We ran PBE0-D3(BJ)/SMD//B3LYP-D4 on aqueous hydrolytic cleavage of the Si-O bond of Si(OSiH3)3-OH (SiO2 cluster model) with acetic acid assistance (associative attack at 1 molar etchant, with 3 more water molecules included explicitly) (remark: this method missed its lab check) and found that its Gibbs free energy of activation ΔG‡ at 25 °C for the greatest climb from the reactants or any previously reached minimum is 66.0 kJ/mol and its log10 of the per-bond transition state theory rate in s⁻¹ at 25 °C in 1 M etchant is 1.2.
We ran HSE06 on r2SCAN+rVV10 geometries on beryllium- and hafnium-codoped wurtzite GaN, with 12.5% and 12.5% of cation sites occupied, respectively (zero stress, single Ga36Be6Hf6N48 SQS, homogeneous polarization switching via the nonpolar h-BN-like phase) (remark: not checked against measurements) and found that its energy barrier for polarization reversal is 324.1 meV per formula unit.
We ran r2SCAN+rVV10 on the reaction N-H* + SiH2Cl2 → N-SiH2Cl* + HCl (first ligand exchange) on TiN(111) capped by a complete NH layer occupying the next N layer's sites (lateral cell area of 0.93 nm²) (remark: this method missed its lab check on barriers) and found that its transition-state energy relative to the adsorbed state is 0.48 eV, its TS energy vs. separated reactants is 0.13 eV, its Eb,rev from an intermediate state is 1.03 eV and its overall kinetic barrier for reaction and desorption (largest cumulative climb between any state and a later one) is 0.48 eV.
When hydrolytic cleavage of the tantalum–oxygen bond of the Ta2O5 model compound TaO(OH)2-OTaO(OH)2 facilitated by aqueous NH3 (3 extra explicit H2O, [etchant] = 1 M, hydrolysis pathway) is calculated with ωB97M-V/SMD//B3LYP-D4 (remark: this method missed its lab check; includes the metal's uptake of water; the metal may hold too few waters; forms with a further bridge, which can be much lower, were left out), the Gibbs free energy of association of the separated reactants into the reactant complex at 25 °C is -121.0 kJ/mol and the Gibbs free energy change from the separated reactants to the product complex at 25 °C is -58.4 kJ/mol.
We ran GGA-PBEsol on Co migration by the interstitial mechanism in Si2N2O (Cmc21) (path: the lowest for long-range travel along one line, charge +1) (remark: not checked against measurements) and found that its Em is 0.26 eV.
We ran rev-vdW-DF2//r2SCAN+rVV10 on the reaction 1/2 F2(g) → F(surface) on Si(111) slab with F surface coverage of 3.9 atoms per square nanometre, built from the bare (2×2) surface with adatoms and rest atoms (A = 1.53 nm² per surface cell) (remark: r2SCAN+rVV10 missed its lab check on metals) and found that its coverage-averaged reaction energy, 0 → this coverage is -4.57 eV and its average reaction energy from 2.6 per nm² to this coverage is -4.45 eV.
When Mn_{Ga}-S_{N} in wurtzite GaN (P63mc) (charge +1, spin 2, about Cs symmetry, nucleus: Ga with 4 N at 1.93 to 1.96 Å, 2.95 Å from the atom with the most spin) is calculated with HSE, the CQ(⁶⁹Ga) is -7.33 MHz, the EFG asymmetry parameter η is 0.83, the Voronoi spin population of the atom is 0.006 electrons, the s-projected spin magnetization within the atom's PAW sphere is 0.003 electrons, the l = 1 component of the spin population in the atom's PAW sphere is 0.002 electrons and the d-orbital spin population in the atom's PAW sphere is 0.002 electrons.
We ran r2SCAN+rVV10 on a shorted capacitor of wurtzite Al0.67Sc0.33N (0001) between Mo(110) electrodes (8 cation planes thick, ordered alloy with zigzag chains of the rarer cation, bcc Mo strained to fit the film, abrupt single-domain model, with 1 N removed and 1 O added for each outermost cation at its top interface, polarized away from the top interface, at the interface that the polarization points toward) (remark: not checked against measurements) and found that its areal density of N(film)–Mo(electrode) contacts is 1.2 per nm², its minimum N(film)–Mo(electrode) interatomic distance d_min is 2.62 Å, its mean contact distance d(N_film–Mo_electrode) is 2.62 Å, its areal density of Al(film)–Mo(electrode) contacts is 19.3 per nm², its minimum Al(film)–Mo(electrode) interatomic distance d_min is 2.74 Å and its mean contact distance d(Al_film–Mo_electrode) is 2.99 Å.
When the reaction Rh(acac)(cod)* → Rh(cyclo[CH2CH2CHCHCH2CHCHCH])(acac)* + H* on Rh(211) precovered with 7.9 NH per nm² (1.78 nm² cell, acac: acetylacetonate, cod: 1,5-cyclooctadiene) is calculated with rev-vdW-DF2 (remark: this method missed its lab check on clean surfaces' barriers; the surface itself rearranges; any barrier to entering the layer is left out), the transition-state energy referenced to the vapor-phase reactant is 0.05 eV.
When non-defect Si-O bond near the interface of a-SiO2 covered by a-Al2O3 (0.4 Å into the amorphous Al2O3 from interface 1, total charge 0, reaction: Si-O + H2 → Si-H + H-O) is calculated with RPBE (remark: one path at one site in one model; not checked against measurements), the relative energy of the initial state (zero: separated neutral site and H2 gas molecule) is 0.39 eV and the final-state energy relative to the isolated neutral site and gas-phase H2 is 1.01 eV.
When a Ga atom (bonded to 5 O; 3.76 Å from the defect) at an O vacancy holding one H (charge -1; as H on metal; the missing O was bonded to 3 In and 1 Ga; nearest metals Ga at 1.5 Å, In at 2.4 Å, In at 2.4 Å, In at 2.5 Å and Ga at 3.6 Å) in amorphous In-Ga oxide (In:Ga = 1:1) is calculated with r²SCAN (remark: not checked against measurements; a learned potential made the glass; it may ionize in a larger cell; metals trap two of the electrons, and in HSE06 such forms are almost never as stable as charge +1; without the cell's charged background, about 0.2 eV higher per unit of positive charge; with the core hole its sign may differ), the initial-state ΔBE(Ga 1s) vs. the Ga mean in the defect-free film is -0.25 eV and the initial-state contribution to the Ga 1s binding energy shift, referenced to the same atom with no defect present is -0.01 eV.
We ran rev-vdW-DF2 on an ordered monolayer of the carboxylic acid C12H24O3 (R-COOH → RCOO* + ½ H2, R = 11-hydroxyundecyl) on clean Ta(110) (1-molecule cell, 4.35 molecules/nm²) (remark: not checked against measurements) and found that its substrate work function before coating is 4.98 eV.